DFT results

r2SCAN ΔSCF predicts that N substituting for O next to a missing O atom (NO–VO) in IGZO in P2/m, #10 (Ga and Zn ordered in rows, charge -1, on the O site with 2 Ga at 1.88 to 2.15 Å and 2 Zn at 1.97 Å and the O site with 2 Ga at 1.90 Å and 2 Zn at 1.99 to 2.34 Å, atom: O with 2 Ga at 1.85 to 2.29 Å and 2 Zn at 1.93 to 2.03 Å, 2.8 Å from the defect) (remark: such values missed their lab check) has an O 1s binding energy shift with respect to the corresponding site in the pristine bulk of -0.88 eV, a ΔE<sub>B</sub>(O 1s) relative to the perfect-crystal O site average of -0.80 eV, an O 1s BE shift due to initial-state effects, relative to the same lattice site in the pristine bulk of -0.82 eV and a final-state relaxation contribution to the O 1s BE shift from the perfect-lattice value at the same site of -0.06 eV.
r2SCAN ΔSCF on r2SCAN+rVV10 geometries predicts that an O atom (bonded to 2 H, and to Hf of the surface; donating an H bond to O) of intact adsorbed H2O on bare monoclinic HfO2(-111) (coverage 0.76 per nm²) (remark: not checked against measurements; at best metastable, as a reacted form is lower) has an O 1s chemical shift referenced to the oxygen atom bonded to 2 H in the free H<sub>2</sub>O molecule of -1.69 eV, an initial-state contribution to the O 1s core-level shift relative to O bonded to 2 H in gas-phase H<sub>2</sub>O of 1.03 eV and a final-state component ΔE<sub>final</sub> of the O 1s shift from O bonded to 2 H in H<sub>2</sub>O gas of -2.72 eV.